Simulation summary

compound, system, functional, remark, "mean initial-state Hf 4f core-level shift (CLS), referenced to the average BE inside the a-HfO₂ [eV]", "initial-state Hf 4f XPS shift (minimum, referenced to the average peak position inside the amorphous HfO₂ film) [eV]", highest initial-state Hf 4f CLS from the average line in the interior of the amorphous HfO₂ [eV]
La-doped HfO₂/SiO₂ gate stack on Si(001), model's 18 Hf atoms bonded to six O in the amorphous HfO2 in a stack, PBEsol on HSE06 geometries, atoms' shifts narrowly missed their lab check; one small model of the interface; the frozen core made Hf's shifts 21% too large in test molecules, 0.09, -0.45, 0.50